DFT results

compound	case	method	remark	¹⁷O QCC (C_Q) [MHz]
a-InGaZnO4 (cooling rate 270 K/ps)	O atom (bonded to 2 In, 1 Ga and 1 Zn; 2.65 Å from the defect) at interstitial H (charge +1; as a hydroxyl; nearest metals Ga at 2.4 Å, In at 2.6 Å, In at 2.8 Å, Zn at 2.9 Å and Ga at 3.1 Å)	HSE06 on r2SCAN geometries	such values missed their lab check; a learned potential made the glass	3.16